We ran HSE12+SOC on W₃Te₄ (0001) (No. 148) (thickness t = 7.8 Å) and found that its theoretical band-gap energy is 0.35 eV.

When a (110)-oriented film of HfAuAg (about 8 Å thick, with cadmium in place of the outermost silver) is calculated with HSE06, the theoretical band-gap energy is 0.00 eV.

We ran PBEsol on Zr₃NiLiCuAl₃ (No. 190) and found that its E_form is -0.40 eV/atom.

We ran vdW-DF3-opt2 on LiBaP (112̄0) (No. 194) (thickness t = 4.5 Å) (remark: doubtful: it includes the strain energy of another functional's geometry) and found that its surface energy γ is 0.66 J m⁻².

When a (001)-oriented film of CoNi (~8 Å thick ({10-11} of the parent hexagonal lattice), outermost Co replaced by Ir) is calculated with HLE17, the workfunction is 5.83 eV.

When ZrNi₂Si₂ (100) (No. 129) (thickness t = 7.6 Å) is calculated with PBEsol, the theoretical band-gap energy is 0.00 eV.

When a substitutional arsenic impurity at the sulfur site (As_S) (site 3 of 4) in PbCd₇S₈ (No. 38) (doped with 3.12% arsenic) is calculated with HSE06, the theoretical largest energy gap near the Fermi level is 0.723 eV, the theoretical energy gap between occupied and unoccupied states is 0.723 eV, the total magnetic moment per cell is 1 Bohr magnetons and the maximum local spin moment is 0.168 Bohr magnetons.

When a neutral platinum-site vacancy (V_Pt) in Pt₂Pd₇ (No. 162) (supercell of 27 atoms) is calculated with HLE17, the density of states within about 0.4 eV of the Fermi energy is 1.709 states/eV per atom.

When a substitutional sodium impurity at the germanium site (Na_Ge) in half-Heusler TiPtGe (substituted fraction x = 1/8) is calculated with r2SCAN (remark: doubtful: the moment doesn't fit the electron count, so bands are partly filled on this k-mesh), the total magnetic moment per cell is 1.667 Bohr magnetons and the maximum local spin moment is 0.482 Bohr magnetons.

When Nb10Ge7 (P-31m) is calculated with HSE12, the density of states within about 0.4 eV of the Fermi energy is 0.384 states/eV per atom.

When Ba3RaTe4 (Pm-3m) is calculated with mTASK, the electron band mass is 0.41 m_e.

When Cu substituting for Si in Ta2Si (I4/mcm) (1 in 8) is calculated with BLYP, the density of states within about 0.4 eV of the Fermi energy is 0.604 states/eV per atom.